cubic RhCoMo4 [F-43m] (keeping the Cr4CoRh lattice) was studied in HSE06, where its theoretical band gap equals 0.00 eV.

Within r2SCAN, rhombohedral FeSc2SrO6 [R-3] (remark: doubtful) is found to have a theoretical band gap of 0.68 eV.